Calculations on C₁₄H₁₂N₂O₄ in P1̄, triclinic with HSE06+D3(BJ) yield a calculated minimum direct energy gap of 4.059 eV.

With DFT-HSE06, we obtain for CdCu₂Se₃SiTe in Cm, monoclinic an a-axis lattice constant of 8.319 Å, a unit-cell parameter b of 8.248 Å, a c-axis length of 6.927 Å, a crystallographic density Dx of 5.455 g/cm^3, a mean nearest-neighbour distance of 2.409 Å and a conventional unit-cell parameter β of 125.9 °.

Calculations on MgTiCl6 in P-3 with DFT-PBEsol yield a V/N of 23.9 Å3/atom.

With DFT (LDA), we obtain for PbFCl-type bismuth(III) oxybromide (under biaxial strain of -4.5% in the (001) plane) a median optical transition energy E_med of 5.573 eV.

With DFT-HSE06, we obtain for palladosilicide (dipalladium silicide) (under biaxial strain of -2% in the (112̄0) plane) an electronic density of states near the Fermi level (within about 0.2 eV) of 0.160 states/eV per atom, a strain energy of 5.970 meV per atom and a ⟨σ∥⟩ (tension positive) of -3.373 GPa.

Calculations on Ga₂Te₅ (digallium pentatelluride) in I4/m, tetragonal (under +2.25% shear between [001] and [100]) with DFT-r2SCAN (remark: doubtful) yield a harmonic average of the effective mass of holes over crystal directions of 0.471 m₀.

With DFT-HSE06, we obtain for Sc2GaF9 in P-3m1 (-1.2% uniaxial strain along [0001]) (remark: doubtful) a harmonic average of the effective mass of holes over crystal directions of 3.062 m₀.

Calculations on BeGa2SiN4 in I-42m with DFT-r2SCAN yield an elastic modulus C13 of 157.8 GPa, an elastic modulus C33 of 345.4 GPa, an elastic modulus C44 of 190.8 GPa, a Poisson's ratio (Voigt–Reuss–Hill average) of 0.232, a longitudinal wave speed cL in a polycrystal of 9.018 km/s and a transverse elastic wave velocity in the polycrystal of 5.327 km/s.

With DFT-r2SCAN, we obtain for CoFeNi₁₀Pd₄ in C2/m, monoclinic (-0.5% uniaxial deformation along [010]) a V/N of 12.0 Å3/atom.

Calculations on Sb2SeO6 in Ccce with DFT-HSE06 yield a strong-absorption edge at α = 10 × 10⁴ cm⁻¹ of 4.138 eV, a R(589 nm) of 15.71 %, a refractive index at a wavelength of 589 nm of 2.313, an extinction coefficient k at 589 nm of 0.000, a refractive index at a wavelength of 193 nm of 2.706 and an extinction coefficient k at 193 nm of 1.138.

With DFT-r2SCAN, we obtain for PbMg2Se2Te in Immm a V/N of 25.9 Å3/atom.

Calculations on CaF₆Rh in R3̄m, rhombohedral with SevenNet-0 (machine-learned potential) yield an elastic modulus C11 of -199.1 GPa, an elastic modulus C12 of 323.1 GPa, an elastic modulus C13 of 48.87 GPa, an elastic modulus C33 of 105.8 GPa and an elastic modulus C44 of -81.30 GPa.

With MS1, we obtain for Cr₂FeNi₂Pt in P4mm, tetragonal (remark: doubtful) a R(589 nm) of 68.15 %, a refractive index at a wavelength of 589 nm of 3.803, an extinction coefficient k at 589 nm of 4.970, a refractive index at a wavelength of 193 nm of 1.156 and an extinction coefficient k at 193 nm of 1.883.

With DFT-PBEsol, we obtain for CHf₂Mn₂Si₂ in I4/mmm, tetragonal an elastic modulus C13 of 77.34 GPa, an elastic modulus C33 of 415.7 GPa, an elastic modulus C44 of 83.69 GPa, a largest single-site spin moment (m_max) of 0.740 μB, a Poisson's ratio (Voigt–Reuss–Hill average) of 0.251 and a longitudinal wave speed cL in a polycrystal of 6.139 km/s.

Calculations on Ba2SrHf3O9 in P4/mmm (at 6 GPa) with CHGNet 0.3.0 (machine-learned potential) yield a V/N of 14.1 Å3/atom.

Calculations on Ga₂GeHf₆ in P4/mmm, tetragonal with DFT-r2SCAN (remark: doubtful: two programs disagree under PBEsol) yield an extinction coefficient k at 589 nm of 3.463.